HSE06 predicts that an O vacancy near the interface of amorphous HfO2 on amorphous InGa3Zn2O8 (5.0 Å into the amorphous InGa3Zn2O8 from interface 2, at a site bonded to 2 Ga + 1 In) (remark: one site in one model; a metastable level; the glass itself may hold the carrier; includes a wider rearrangement of the stack; this method missed its lab check) has an Et − Ev (+1/0), a-InGa₃Zn₂O₈ of 1.96 eV, a trap depth below the conduction band of amorphous InGa₃Zn₂O₈, +1/0 transition of 0.90 eV, an Et − Ev (+1/0), a-HfO₂ of 1.75 eV and a trap depth below the conduction band of amorphous HfO₂, +1/0 transition of 3.81 eV.
rev-vdW-DF2 predicts that dissociation of adsorbed W(C₂H₅) into W* and C₂H₅* on W(110) (remark: this method missed its lab check) has a forward barrier Ea,fwd, referenced to the adsorbed reactant of 0.37 eV.
a collision-limit estimate on ωB97M(2)//PBE0-D3(BJ) predicts that the gas-phase reaction [Re(CO)5]2 → 2 Re(CO)5 (remark: not checked against measurements; the dimer is a loose pair) has a log10 of an upper bound on the high-pressure rate constant in s⁻¹ at 200 °C of -9.9, a log10 of an upper bound on the high-pressure rate constant in s⁻¹ at 300 °C of -4.5 and a log10 of an upper bound on the high-pressure rate constant in s⁻¹ at 400 °C of -0.7.
RPBE-D3//r²SCAN+rVV10 predicts that CF2 adsorbed on hydroxylated bixbyite Y2O3(111), with 3.1 bridging OH per nm² (coverage 0.52 per nm², reacted: split into CO (with O from the surface, on Y) and 2 × F (on Y), 2 C-F bonds opened) (remark: not checked against measurements; other products may be lower) has an E_ads for reactive adsorption from the gas phase (negative if exothermic) of -4.86 eV.
PBEsol ΔSCF on r²SCAN+rVV10 geometries predicts that an O atom (in OH; bonded to H, and to Ta of the surface; donating an H bond to O; one of 2 alike) of reacted H2O2 (split into 2 × OH (on Ta)) on bare cubic TaN(100), distorted (coverage 0.65 per nm²) (remark: its lab check passed, but had no case like this; the thin slab distorts; the surface is metastable, as it has a lower form; the slab is probably too thin, so it may be 0.4 eV off; other products may be lower) has an O 1s core-level binding energy relative to EF (calibrated against one experimental peak) of 530.98 eV.
r²SCAN + spin-orbit coupling + Boltzmann transport with a constant mean free path predicts that SnRhLa in P6̄2m (r2SCAN structure) (remark: the same calculation in r2SCAN missed its lab check) has a 1/(e·abs(mean RH)) at 295 K of 4.19 ×10²² cm⁻³ and a Hall-effect mobility at 295 K per nm of carrier mean free path of 0.704 cm²/Vs.
LAK on r²SCAN geometries predicts that an O atom (bonded to 3 In; 3.75 Å from the defect) at interstitial H (charge -1; as a hydroxyl; nearest metals Zn at 2.6 Å, In at 2.7 Å, In at 2.8 Å, In at 3.0 Å and Ga at 3.2 Å) in amorphous In-Ga-Zn oxide (In:Ga:Zn = 2:2:1) (remark: such values missed their lab check; a learned potential made the glass; metals trap two of the electrons, and in HSE06 such forms are almost never as stable as charge +1; includes a lasting rearrangement of the glass) has a ¹⁷O NMR quadrupolar coupling parameter C_Q of 4.89 MHz.
r²SCAN+rVV10 gives single Bi atom on free-standing monolayer 1H-WS₂ with a single W vacancy (where it lands) (remark: this method missed its lab check) a distance from the sheet's mid-plane of 2.77 Å.
r²SCAN+rVV10 gives Ti,C-codoped wurtzite Al₀.₆₇Sc₀.₃₃N with 4.17% of the cation sites occupied by Ti and 4.17% of the anion sites by C (stress-free, one quasi-random Al30Sc16Ti2C2N46 cell) (remark: this method missed its lab check) a high-frequency dielectric constant perpendicular to the c axis of 5.27 and a high-frequency dielectric constant parallel to the c axis of 5.54.
B2GP-PLYP-D3(BJ)//ωB97X-D3(BJ) predicts that the gas-phase dissociation SiH3(CH2tBu) → SiH2(CH2tBu) + H (remark: not checked against measurements) has a BDE(0 K) of 3.82 eV.
HSE06 on r²SCAN geometries gives hexagonal GaN (P63mc) with Si substituting for 6.25% of the N atoms (2.7×10²¹ cm⁻³) (periodic array of neutral dopants, at the undoped r2SCAN lattice, no spin-orbit coupling) (remark: not checked against measurements; the valence band edge is ill-defined) a calculated mean energy of the third-lowest minority-spin impurity band in the gap (above the valence band edge) of 2.11 eV, a calculated bottom of the third-lowest minority-spin impurity band in the gap (above the valence band edge) of 1.23 eV, a calculated top of the third-lowest minority-spin impurity band in the gap (above the valence band edge) of 2.78 eV, a filling of the third-lowest minority-spin impurity band in the gap of 22 %, a share on Si of the third-lowest minority-spin impurity band in the gap of 27 % and a share on Si's neighbors of the third-lowest minority-spin impurity band in the gap of 34 %.
PBEsol gives antipolar orthorhombic (Pbca) HfO2 with Al on 6.25% of the cation sites and compensating vacancies on 1.56% of the O sites (clamped to the polar phase's (001) plane at +1% biaxial strain, in its own lowest orientation, one quasi-random Hf30Al2O63 cell) (remark: not checked against measurements) a calculated energy band gap (counting any defect levels) of 3.78 eV.
harmonic transition-state theory on optB88-vdW//rev-vdW-DF2 gives the loss of one O atom from adsorbed MoO₂Br₂ to the Mo(110) surface, leaving MoOBr₂* and O*, at an oxygen precoverage of 8.0 atoms per nm² (1.12 nm² cell) (remark: the same calculation in rev-vdW-DF2 missed its lab check on clean surfaces' barriers; the layer rearranges into a higher form than its reference, and a lower one may exist; it may split as it lands; the barrier may be far too high, as the path may not begin at the reactant's lowest pose; the saddle has no imaginary mode on a rigid slab) a 200 °C forward rate constant, log10(k/s⁻¹) of 7.7, a 300 °C forward rate constant, log10(k/s⁻¹) of 8.6 and a 400 °C forward rate constant, log10(k/s⁻¹) of 9.2.
HSE06 predicts that an N vacancy near the interface of Si3N4 on the polar faces of GaN (1.4 Å into the GaN from interface 1, the Ga face, (0001), of GaN against Si3N4, total charge +2, reaction: H in the N vacancy → the vacancy + H on a nearby anion) (remark: one path at one site in one model; not checked against measurements) has an activation barrier in the forward direction of 2.35 eV, an Ea,rev of 1.49 eV and an energy change of the reaction (products minus reactants) of 0.86 eV.
r²SCAN+rVV10 predicts that the etch step (*Ge)2(*GeH)GeF + HCl(g) → (*Ge)(*GeH)GeClF + *GeH (HCl breaking the Ge-Ge back bond) on Ge(100)-(2×1):H with one H per dimer atom (1.28 nm² cell) (remark: not checked against measurements) has an E_ads = E(surface + reactant) − E(surface) − E(reactant) of -0.42 eV and an energy change on forming the product from the separated reactants of -0.17 eV.
scalar-relativistic r²SCAN predicts that an isolated system of one neutral carbon atom and one neutral rubidium atom (lowest electronic state found) has a highest occupied orbital eigenvalue εH at 1.5 Å of -3.20 eV, a highest occupied orbital eigenvalue εH at 1.6 Å of -3.03 eV, a highest occupied orbital eigenvalue εH at 1.8 Å of -2.74 eV, a highest occupied orbital eigenvalue εH at 2 Å of -3.05 eV and a highest occupied orbital eigenvalue εH at 2.2 Å of -3.23 eV.